Simulation summary

With RPBE+D3, we obtain for rhombohedral ordered GaAl<sub>0.5</sub>In<sub>0.5</sub>O<sub>3</sub> (space group R3, no. 146) (remark: doubtful: it includes the strain energy of another functional's geometry) a mixing energy relative to GaAlO<sub>3</sub> and GaInO<sub>3</sub> in the R3c structure of 22.48 meV per atom.